{"formula": "LaH2Cl", "sg": "R-3m", "case": "sheet, 2 layers", "xc": "r2SCAN+D3(BJ)", "IP [eV]": 6.47}
{"formula": "UReB4 (uranium rhenium boride)", "sg": "Cmmm", "case": "(010) surface plane, 13.9 Å thin film", "xc": "LDA+SOC", "calculated Eg [eV]": 0.00}
{"formula": "intermetallic Sr2Pt2In", "sg": "C2/c", "xc": "vdW-DF2", "electronic DOS in a window of about ±0.2 eV centered on the Fermi energy [states/eV per atom]": 0.380}
{"formula": "BeZnS2 (beryllium zinc sulfide)", "sg": "I-42d", "case": "(110) surface plane, 5.4 Å thin film", "xc": "PET-OMat-S+D3(BJ) (machine-learned potential)", "specific surface energy [J m⁻²]": 0.83}
{"formula": "Sc6Sb5Se", "sg": "C2/m", "case": "neutral V_Sb defect (site 1 of 3), supercell size: 36 atoms", "xc": "hybrid DFT (HSE06)", "electronic DOS in a window of about ±0.4 eV centered on the Fermi energy [states/eV per atom]": 0.273}
{"formula": "Rb2SrCaAs2 (rubidium strontium calcium arsenide)", "sg": "P-4m2", "case": "Si_As defect, substitution level 1/8", "xc": "DFT-PBEsol", "energy of substitution [eV]": 2.70}
{"formula": "Rb2MgCl2Br2 (100)", "sg": "I4/mmm", "case": "10.0 Å thin film", "xc": "vdW-DF-cx", "electron affinity χ [eV]": 1.41}
{"formula": "NaPSe3", "sg": "P-1", "case": "neutral V_Na defect, 30-atom supercell, elemental reference states", "xc": "PET-OMAD-S (machine-learned potential)", "energy of formation [eV]": 2.54}